{"formula": "hexagonal ZnO (P63mc) in which Nb substitutes for 1.39% of the Zn (dopant concentration 5.9×10²⁰ cm⁻³)", "case": "periodic array of neutral dopants, at the undoped r2SCAN lattice, site symmetry m, no spin-orbit coupling", "xc": "LAK on r2SCAN geometries", "remark": "not checked against measurements; another form is close in energy, and other methods may prefer it", "band-center energy of the second-lowest Nb d level in the minority-spin conduction band, referenced to the VBM [eV]": 4.43, "onset of the second-lowest minority-spin Nb-d level in the conduction band above E_VBM [eV]": 3.92, "top of the second-lowest minority-channel Nb d-like state in the conduction band above the VB edge [eV]": 4.96, "electron occupancy of the next-to-lowest minority-spin Nb d level lying in the conduction band [%]": 0.0, "on-site Nb weight of the 2nd-lowest minority-spin Nb d state in the CB [%]": 48}